Cu substituting for Cr in TaCrB4 (P6/mmm) (1 in 4) was studied in LDA (remark: doubtful: it includes the strain energy of another functional's geometry), where its substitution energy equals 1.95 eV.

Within PET-OMAD-S (machine-learned potential), B substituting for C (site 3 of 5) in WTi2Si2C5 (R3m) (1 in 20) is found to have a substitution energy of 2.07 eV.

Within PBEsol, BaSr<sub>4</sub>Ca<sub>8</sub>(010) surface (C2/m) (film 8.5 angstroms in thickness) is found to have a mean distance to the nearest neighbour of 3.867 Å, a distance between the film's outermost nuclei of 6.233 Å and a shortest distance between two atoms of 3.747 Å.

Within r2SCAN, a neutral Nb vacancy in Nb2RhCo (P4/mmm) (32-atom cell) is found to have a density of states within about 0.4 eV of the Fermi level of 0.919 states/eV per atom.

A Nb-on-W substitution in Ta<sub>2</sub>W (C2/m) (1/12 substitution) was studied in PBEsol, where its substitution energy equals 0.17 eV.

Neutral antisite Au on the Sn sublattice (4-fold site) in Pd<sub>6</sub>AuSn<sub>12</sub> (R-3) (cell size N<sub>atoms</sub> = 38) was studied in r2SCAN, where its density of states within about 0.4 eV of the Fermi level equals 0.422 states/eV per atom.

A Zr-on-vanadium substitution in A15 V<sub>3</sub>Ir (1/24 substitution) was studied in PBEsol, where its substitution energy equals 0.75 eV.

A Pt-on-Co substitution in Co<sub>2</sub>ZrSi<sub>2</sub> (I4/mmm) (1/10 substitution) was studied in PBEsol, where its substitution energy equals -0.08 eV.

Within BEEF-vdW, neutral interstitial B in TiNiSi<sub>4</sub> (C2/m) (36-atom simulation cell, with respect to the elemental phases) (remark: doubtful: it includes the strain energy of another functional's geometry) is found to have a formation energy of 0.62 eV.

The (110) surface of CoAgCu4 (P4mm) (3.7 Å film) was studied in r²SCAN+rVV10, where its net magnetic moment equals 0.34 μB per atom.

A Pb-on-Na substitution (4-fold site) in Na<sub>2</sub>Ga<sub>2</sub>O<sub>2</sub>SSe (Pm) (1/8 substitution) was studied in LDA, where its net spin moment of the cell equals 0.987 μB and its largest spin moment on one atom equals 0.398 μB.

Within HISS, TaTi2Sn2Se10 (P3m1) is found to have a density of states within about 0.4 eV of the Fermi level of 0.202 states/eV per atom.

Within HSE03, a Cr-on-vanadium substitution (6-fold site) in HfNbV<sub>2</sub>O<sub>8</sub> (Cm) (1/6 substitution) is found to have a net spin moment of the cell of 10 μB and a largest spin moment on one atom of 2.536 μB.

Within PET-OMat-S (machine-learned potential), neutral antisite Se on the Cr sublattice in CrAsSe (Pca2<sub>1</sub>) (24-atom simulation cell, with respect to the elemental phases) is found to have a formation energy of 1.21 eV.

Within r2SCAN, Ti<sub>3</sub>In<sub>3</sub>Al<sub>2</sub>(10-10) surface (P-62m) (film 19.2 angstroms in thickness) is found to have a work function of 3.92 eV.

Y<sub>5</sub>InSe<sub>4</sub>(100) surface (I4/m) (film 9.2 angstroms in thickness) was studied in PBEsol, where its work function equals 3.12 eV.

Within HISS, Ta<sub>2</sub>Nb<sub>4</sub>C<sub>3</sub>N<sub>3</sub> (P-3m1) is found to have a density of states within about 0.4 eV of the Fermi level of 0.233 states/eV per atom.

Within rMS-RPBEl, a neutral missing Cs atom in Cs<sub>2</sub>LiTlCl<sub>6</sub> (Fm-3m) (30-atom simulation cell, with respect to the elemental phases) (remark: doubtful: it includes the strain energy of another functional's geometry) is found to have a formation energy of 5.50 eV.

V<sub>2</sub>Rh<sub>3</sub>(110) surface (Immm) (film 4.3 angstroms in thickness) was studied in r²SCAN+SOC, where its work function equals 4.73 eV.

A neutral missing Cu atom in UCu<sub>2</sub>As<sub>2</sub> (P-3m1) (cell size N<sub>atoms</sub> = 30) was studied in r2SCAN, where its density of states within about 0.4 eV of the Fermi level equals 0.640 states/eV per atom, its spin polarisation near the Fermi level equals 62.47 %, its net spin moment of the cell equals 11.21 μB and its largest spin moment on one atom equals 2.052 μB.

Within HSE06, ZrAsS(100) surface (Immm) (film 8.9 angstroms in thickness) is found to have a calculated band gap of 0.00 eV.

Within PBEsol, a Se-on-P substitution in SrPd<sub>3</sub>P (Pm) (1/6 substitution) is found to have a substitution energy of 0.81 eV.

Within optB88-vdW, Ga5N3Se3 (Pmm2) (remark: doubtful: it includes the strain energy of another functional's geometry) is found to have a formation energy of -0.50 eV per atom.

Rb<sub>8</sub>Na<sub>4</sub>Bi<sub>3</sub>As (Imm2) was studied in MACE-MPA-0 (machine-learned potential), where its volume equals 43.9 Å³ per atom.